rev-vdW-DF2 gives CH2CCCCH2* on mixed Ru/Si-terminated RuSi(110) (CsCl structure) (remark: this method missed its lab check) an adsorption energy ΔE_ads (exothermic negative) of -2.50 eV and a formation energy referenced to gas-phase CH4 and H2 of 6.65 eV. r2SCAN+rVV10 predicts that tetragonal (P42/nmc) ZrO2 with Ti on 6.25% of the cation sites (clamped to the polar phase's (001) plane at -2% biaxial strain, in its own lowest orientation, one quasi-random Zr30Ti2O64 cell) has a density of 5.995 g/cm^3 and an effective polar phonon frequency of 232 1/cm.